First-principles data

compound & symmetry & method & mean atomic volume [A^3/atom] \\
\hline
Li4NCl & R-3m & r²SCANh & 12.4 \\
CdFeMo2O8 & I-4 & DFT-r2SCAN & 11.7 \\